At the PBE+D2 level, chalcopyrite CuInSe2 in I-42d shows a calculated band gap of 0.00 eV. Experimentally, CuInSe2 (I-42d) has a band gap of 1.02 eV (chalcopyrite). At the PBEsol level, Sn₃Se₄Te₂ in P3̄m1, #164 shows a density of states within about 0.2 eV of the Fermi level of 0.282 states/eV per atom.